DFT results

Q: What does r2SCAN+rVV10 give for BaAg4Te3 (space group P4/mmm)?
A: The electric field gradient (EFG) V_zz at silver nuclei is 1.91 ×10²¹ V/m², the (V_xx − V_yy)/V_zz at the Ag site is 0.46, the electric field gradient (EFG) V_zz at barium nuclei is 0.93 ×10²¹ V/m², the (V_xx − V_yy)/V_zz at the Ba site is 0.00, the magnitude of C_Q(Ba) is 5.30 MHz and the highest zero-field quadrupole resonance frequency of the Ba nuclei is 2.65 MHz.

Q: What does r2SCAN+rVV10 give for monoclinic SrZnSb (space group C2/m)?
A: The magnitude of C_Q(Zn) is 14.2 MHz, the highest zero-field quadrupole resonance frequency of the Zn nuclei is 3.93 MHz, the electric field gradient (EFG) V_zz at antimony nuclei is 7.38 ×10²¹ V/m², the (V_xx − V_yy)/V_zz at the Sb site is 0.41, the magnitude of C_Q(Sb) is 96.9 MHz and the highest zero-field quadrupole resonance frequency of the Sb nuclei is 28.2 MHz.

Q: What does DFT-r2SCAN give for tetragonal Sc2Mg2CuAuZn2 (space group P-4m2)?
A: The ε_1 at 633 nm is -4.9 and the imaginary dielectric function ε_2(633 nm) is 7.8.

Task: estimate the DFT-r2SCAN result for rhombohedral NiGaS2 (space group R3m).
Answer: DOS-weighted average of E − E_F over occupied S 3p states -5.22 eV

Task: estimate the r2SCAN+rVV10 result for Ra4TeSe3 (space group Pmmm).
Answer: formation enthalpy -2.17 eV atom⁻¹

Q: What does DFT-r2SCAN give for tetragonal ScMnPd6 (space group P4/mmm)?
A: The shortest Mn–Pd distance is 2.76 Å, the shortest Pd–Pd distance is 2.76 Å and the shortest Sc–Pd distance is 2.79 Å.

Task: estimate the DFT-r2SCAN result for BaVSeS2 (space group Amm2).
Answer: ħω_p 1.50 eV, r.m.s. Fermi speed 2.15 ×10⁵ m/s, ρ_0 × λ 52.0 ×10⁻¹⁶ Ω m², lowest plasma frequency ω_p 0.60 eV, largest principal plasma frequency 2.17 eV and ρ_0λ along the best axis 24.9 ×10⁻¹⁶ Ω m²

Q: What does DFT-r2SCAN give for trigonal Pt6CuZn10 (space group P-31m)?
A: The σ_abs/V for a small spherical nanoparticle in water at λ = 400–700 nm is 24 μm²/μm³ and the σ_abs/V for a small spherical nanoparticle in water at λ = 700–1350 nm is 2.4 μm²/μm³.

Q: What does r2SCAN+rVV10 shifted to the HSE06 gap give for rhombohedral As2TeSe2 (space group R-3m)?
A: The refractive index at 589 nm (E ⊥ c) is 6.47 and the n_c(589 nm) is 7.58.

Task: estimate the DFT-r2SCAN result for Hf2Mn12P7 (space group P-6).
Answer: elastic tensor component C11 221 GPa, elastic tensor component C12 35.0 GPa, elastic tensor component C13 60.4 GPa, elastic tensor component C33 177 GPa and elastic tensor component C44 104 GPa

Q: What does DFT-r2SCAN give for monoclinic Sr2GaRuO6 (space group C2/m)?
A: The number of electrons in occupied 4s states per Ga atom is 0.5, the gallium 4s band centre (filled states only, valence band top at zero) is -7.31 eV, the number of electrons in occupied 4p states per Ga atom is 0.7, the gallium 4p band centre (filled states only, valence band top at zero) is -4.89 eV, the number of electrons in occupied 4d states per Ru atom is 5.6 and the ruthenium 4d band centre (filled states only, valence band top at zero) is -4.39 eV.

Task: estimate the DFT-r2SCAN result for orthorhombic ordered SrSn0.5Ge0.5 (space group Amm2).
Answer: unscreened intraband plasma energy 2.50 eV, lowest of the three principal unscreened plasma energies 1.64 eV, energy of the lowest-lying plasmon 11.58 eV, α_s (opaque sample) 61 %, luminous transmittance of a 10 nm thick film 25 % and energy width ΔE of the hyperbolic window 0.00 eV